Simulation summary

Q: What does DFT (PBEsol) give for the Be3Co3SiB2(30-32) surface (P-62m) (spin-paired calculation)?
A: The work function is 4.91 eV.

Task: estimate the HSE06 hybrid DFT result for MgAl2SnSb4 (I-4).
Answer: calculated smallest direct band-gap energy E_g,dir 0.98 eV

Q: What does r2SCAN meta-GGA give for the RuRe2B6(110) surface (Cmcm)?
A: The surface energy σ is 3.46 J m⁻².

Task: estimate the r2SCAN meta-GGA result for TiFe3Si2 (P-3m1).
Answer: cell volume per atom 10.9 Å³ per atom

Task: estimate the r2SCAN+rVV10 result for the Hf4GeSe9(0001) surface (R-3m).
Answer: ionisation energy 5.81 eV

Task: estimate the r2SCAN meta-GGA result for W5Ta5TiB2 (Amm2).
Answer: net magnetic moment μ 0.00 μB per atom

Task: estimate the r2SCAN meta-GGA result for WB3 (P-3m1).
Answer: cell volume per atom 8.7 Å³ per atom

Q: What does r2SCAN meta-GGA give for half-Heusler RhZrSb?
A: The bulk modulus B_0 is 149 GPa.

Q: What does DD-RSH-CAM with spin-orbit coupling give for columbite-type Nb2MgO6?
A: The calculated energy by which the lowest direct gap exceeds the band gap with the DD-RSH-CAM functional is 0.00 eV.

Q: What does r2SCAN+U give for MoAl2ScO6 (R-3m)?
A: The formation enthalpy is -3.12 eV atom⁻¹.

Q: What does a learned potential, Reuss's bound at 300 K, on a structure that the potential relaxed and DFT didn't give for Sc2Cd3Ge3S12 (P312)?
A: The MLIP-predicted bulk modulus (Reuss average) at 300 K is 13.9 GPa.

Task: estimate the HSE06 hybrid DFT result for RuWGe (F-43m).
Answer: calculated smallest direct band-gap energy E_g,dir 1.21 eV and ρ 11.94 g cm⁻³